Simulation summary

At the PBEsol level, B2AlP2As [I-4m2] (remark: doubtful) shows an electron effective mass of 0.38 m_e. At the GFN1-xTB (tight binding) level, NaAg4I5 [I4/mmm] shows an electron effective mass of 0.33 m_e. At the r²SCAN+SOC level, InSiTe3 [C2/m] shows an electron effective mass of 0.52 m_e. At the r²SCAN+D4 level, Cs5F4I [C2/m] shows an electron effective mass of 0.47 m_e. According to PBEsol, Ga2Al2PSb3 [Fmm2] has an electron effective mass of 0.13 m_e. At the PBEsol+SOC level, BaTiN2 [P4/nmm] (remark: doubtful) shows an electron effective mass of 0.22 m_e. According to rev-vdW-DF2, Rb4AuICl2 [P2/m] has an electron effective mass of 0.69 m_e. At the optB86b-vdW level, LuTaO4 (lutetium orthotantalate) [Cmcm] shows an electron effective mass of 0.53 m_e. According to HLE17, KMgBiBr6 [P312] has an electron effective mass of 1.66 m_e. At the PBEsol level, PTaO4 [Amm2] shows an electron effective mass of 1.27 m_e. At the HSE06 level, SrSnSO6 [P312] shows an electron effective mass of 0.43 m_e. According to HSE06, Mg4ZnCdSe6 [C2/m] (remark: doubtful) has an electron effective mass of 0.26 m_e. According to EV93, AgAsO2 [P21/m] has an electron effective mass of 0.54 m_e. At the PBEsol level, CaAlGaTe4 [Ama2] shows an electron effective mass of 0.24 m_e. According to r²SCAN, Cu6SnWSeS7 [R3m] has an electron effective mass of 0.19 m_e. At the r²SCAN+D4 level, Bi2Sb4O8Te [P-1] shows an electron effective mass of 0.64 m_e. At the PBEsol level, Na4Be4AsP3 [I4mm] (remark: doubtful) shows an electron effective mass of 0.42 m_e. At the r²SCAN level, NaScGeBr3Cl3 [P1] (remark: doubtful) shows an electron effective mass of 6.32 m_e. According to r²SCAN+D3(BJ)-ATM, Al5N2As3 [I-4m2] has an electron effective mass of 0.35 m_e. At the PBEsol level, Ag4Zn2SnGeS8 [P1] shows an electron effective mass of 0.12 m_e. According to LDA, Mg2Ge2AsP3 [C2] (remark: doubtful) has an electron effective mass of 0.36 m_e. According to r²SCAN+SOC, InSnF5 [Immm] has an electron effective mass of 0.56 m_e. According to HLE16, Fr2TlInCl6 [Fm-3m] has an electron effective mass of 0.54 m_e. According to AK13, Zn5NiO6 [C2/m] has an electron effective mass of 0.27 m_e.